DFT results

orthorhombic AuAg4Al (Cmmm), neutral Ag vacancy (site 1 of 2), 36-atom cell by HSEsol -> density of electronic states g(E) within roughly 0.4 eV on either side of the Fermi level 0.261 states/eV per atom
tetragonal Pb2SSe (P4mm), N replacing S, 1 in 8 by r²SCAN (remark: doubtful: it includes the strain energy of another functional's geometry) -> substitution energy E_sub 3.5 eV
tetragonal La2Ni3Zn5 (P-4m2), neutral Ni vacancy (5-fold site), 30-atom cell by r²SCAN -> density of electronic states g(E) within roughly 0.4 eV on either side of the Fermi level 0.640 states/eV per atom
triclinic FeSi4As2P2 (P1) by HSE12 -> calculated energy gap 2.0 eV